| Crystal | System | Method | Remark | E_ads − E_ads(clean surface), positive if weaker [eV] |
|---|---|---|---|---|
| atomic N adsorbed on Ru(0001) precovered with 1.3 cod per nm² | 1.59 nm² cell, cod: 1,5-cyclooctadiene | r2SCAN+rVV10//rev-vdW-DF2 | the same calculation in rev-vdW-DF2 missed its lab check on clean surfaces; the clean surface's cell may differ in width | -0.01 |